- (101)-oriented alpha-cristobalite SiO2 with 4.9 Q3 Si-OH surface sites per nm², band of the skeletal bend at CH bonded to two C and Ru (2 modes per cell) at the reacting site after the step O-H* + RuCpEt(CO)2 → O-Ru(C5H5)(CO)2* + C2H6, simulation cell of 1.6 nm²: r²SCAN+rVV10 (remark: such values missed their lab check in r2SCAN+rVV10; the product may have lower forms) intensity-weighted centroid of the harmonic frequencies 616 cm^-1, harmonic freq. (deuterated, H → D) 575 cm^-1
- amorphous HfO2 with a surface OH density of 6.7 nm⁻², band of the antisymmetric Hf-O stretch of OH bonded to two Hf (the higher in wavenumber of 2 such; one mode per cell) at the reacting site after the step O-HfCl3* + H2O → O-HfCl2(OH)* + HCl (earlier: HfCl4 binds at O-H and loses Cl as HCl), simulation cell of 1.2 nm²: r²SCAN+rVV10 (remark: such values missed their lab check in r2SCAN+rVV10; one small patch, and a learned potential made the glass; the product may have lower forms; less sure, as it couples to atoms that were held) harmonic frequency ω 609 cm^-1, harmonic freq. (deuterated, H → D) 584 cm^-1
- β-Si3N4(0001) functionalized with NH2 at 6.0/nm² and NH at 6.0/nm², band of the antisymmetric N-H stretch of weakly hydrogen-bonded NH2 bonded to Si (3 modes per cell) at the reacting site before the step N-H* + SiPh(OMe)3 → N-SiPh(OMe)2* + MeOH, simulation cell of 1.5 nm²: r²SCAN+rVV10 (remark: such values missed their lab check in r2SCAN+rVV10) intensity-weighted centroid of the harmonic frequencies 3600 cm^-1, harmonic freq. (deuterated, H → D) 2654 cm^-1
- wurtzite GaN (P63mc), Si on Ga's site next to interstitial N, charge +1, Cs symmetry, local vibrational mode: the 3rd highest of 11, mainly a stretch of N-Si: HSE06 at r²SCAN's lattice harmonic frequency ω 838 cm^-1
- Si(110) with adsorbed H covering the rest of the surface, band of the wag of AsH2 bonded to Ge (mixed with the bend of GeH bonded to Ge and two Si; rock of AsH2 bonded to Ge; one mode per cell) at the reacting site after the step AsH3(g) → AsH2* + H* (at two bonded surface atoms (bare Ge and bare Ge)), simulation cell of 1.3 nm²: r²SCAN+rVV10 (remark: the product may have lower forms) harmonic frequency ω 568 cm^-1, harmonic freq. (deuterated, H → D) 407 cm^-1
- Mo(110) with O occupying threefold hollows at half-monolayer coverage, (2×1), band of the symmetric C-H stretch of CH3 bonded to N (one mode per cell) at the reacting site after the step SiMe3(NMe2) → SiMe3* + NMe2*, simulation cell of 1.1 nm²: DFT (PBEsol) (remark: such values missed their lab check in r2SCAN+rVV10; the product may have lower forms) harmonic frequency ω 2896 cm^-1